Computed values

willemite-II Si3N4 (space group I-43d) by SevenNet-0 (machine-learned potential) => total-energy difference E − E_P63/m 96.06 meV/atom